Ca5Pt3 (space group P6_3/mcm)
functional: DFT-r2SCAN
Ca–Pt nearest-neighbor distance: 2.92 Å

Na2HfCl6 (space group R-3)
functional: r2SCAN+rVV10
Hf–Cl nearest-neighbor distance: 2.46 Å
Na–Cl nearest-neighbor distance: 2.77 Å

Fr3NpF6 (space group C2/m)
functional: r2SCAN+U
Np–F nearest-neighbor distance: 2.32 Å
Fr–F nearest-neighbor distance: 2.98 Å

Tb2FeGa8 (space group P4/mmm)
functional: DFT-r2SCAN
Fe–Ga nearest-neighbor distance: 2.48 Å
smallest gallium–gallium separation d_min: 2.60 Å
Tb–Ga nearest-neighbor distance: 2.98 Å

Ba8IrO2 (space group C2/m)
functional: r2SCAN+rVV10
Ba–O nearest-neighbor distance: 2.40 Å
Ba–Ir nearest-neighbor distance: 2.99 Å

Ir4InB4 (space group P4_2/n)
functional: DFT-r2SCAN
smallest boron–boron separation d_min: 1.82 Å
Ir–B nearest-neighbor distance: 2.11 Å
In–B nearest-neighbor distance: 2.62 Å

MoIr5 (space group P-62m)
functional: DFT-r2SCAN
smallest iridium–iridium separation d_min: 2.70 Å
Mo–Ir nearest-neighbor distance: 2.72 Å

Ra2YbPuO6 (space group Fm-3m)
functional: r2SCAN+U
Pu–O nearest-neighbor distance: 2.14 Å
Yb–O nearest-neighbor distance: 2.22 Å
Ra–O nearest-neighbor distance: 3.08 Å

ErYCu2O2S2 (space group P4mm)
functional: DFT-r2SCAN
Er–O nearest-neighbor distance: 2.19 Å
Y–O nearest-neighbor distance: 2.22 Å
Cu–S nearest-neighbor distance: 2.39 Å

CaFe2Ge2 (space group C2/m)
functional: DFT-r2SCAN
Fe–Ge nearest-neighbor distance: 2.44 Å
Ca–Ge nearest-neighbor distance: 3.07 Å

C5H6OS2 (space group P2_1/c)
functional: r2SCAN+rVV10
C–H nearest-neighbor distance: 1.09 Å
C–O nearest-neighbor distance: 1.21 Å
smallest carbon–carbon separation d_min: 1.35 Å
C–S nearest-neighbor distance: 1.74 Å

BaPd3As (space group P4/nmm)
functional: DFT-r2SCAN
Pd–As nearest-neighbor distance: 2.46 Å
Ba–Pd nearest-neighbor distance: 3.23 Å

BaEuAl4O8 (space group Imm2)
functional: DFT-r2SCAN
Al–O nearest-neighbor distance: 1.75 Å
Eu–O nearest-neighbor distance: 2.54 Å
Ba–O nearest-neighbor distance: 2.79 Å

Sr2UN3 (space group Fddd)
functional: DFT-r2SCAN
U–N nearest-neighbor distance: 2.29 Å
Sr–N nearest-neighbor distance: 2.57 Å

C26H39Cl2N2O4Y (space group C2)
functional: r2SCAN+rVV10
H–C nearest-neighbor distance: 1.08 Å
N–C nearest-neighbor distance: 1.30 Å
C–O nearest-neighbor distance: 1.34 Å
smallest carbon–carbon separation d_min: 1.39 Å
Y–C nearest-neighbor distance: 2.41 Å
Y–Cl nearest-neighbor distance: 2.61 Å

SrMg2Sn2 (space group I4/mmm)
functional: DFT-r2SCAN
smallest tin–tin separation d_min: 2.88 Å
Mg–Sn nearest-neighbor distance: 2.90 Å
Sr–Sn nearest-neighbor distance: 3.67 Å

Ti2Co3Zn2 (space group R-3m)
functional: DFT-r2SCAN
Co–Zn nearest-neighbor distance: 2.39 Å
Ti–Co nearest-neighbor distance: 2.42 Å

MnFe2Pd5 (space group Pbam)
functional: DFT-r2SCAN
Mn–Pd nearest-neighbor distance: 2.61 Å
Fe–Pd nearest-neighbor distance: 2.66 Å

SrSnTe3 (space group Pnma)
functional: r2SCAN+rVV10
Sn–Te nearest-neighbor distance: 2.87 Å
Sr–Te nearest-neighbor distance: 3.38 Å

C13H10O3 (space group P-1)
functional: r2SCAN+rVV10
C–H nearest-neighbor distance: 1.08 Å
C–O nearest-neighbor distance: 1.22 Å
smallest carbon–carbon separation d_min: 1.36 Å

AgGa2Sn (space group C2/c)
functional: DFT-r2SCAN
smallest gallium–gallium separation d_min: 2.67 Å
Ag–Ga nearest-neighbor distance: 2.69 Å
Ga–Sn nearest-neighbor distance: 2.88 Å

C16H18 (space group C2/c)
functional: r2SCAN+rVV10
C–H nearest-neighbor distance: 1.08 Å
smallest carbon–carbon separation d_min: 1.39 Å

Pd2Au8Sn (space group C2/m)
functional: DFT-r2SCAN
Pd–Au nearest-neighbor distance: 2.82 Å
smallest gold–gold separation d_min: 2.85 Å
Au–Sn nearest-neighbor distance: 2.92 Å

HfPd7As2 (space group I4/mmm)
functional: DFT-r2SCAN
Pd–As nearest-neighbor distance: 2.53 Å
Hf–Pd nearest-neighbor distance: 2.81 Å
smallest palladium–palladium separation d_min: 2.81 Å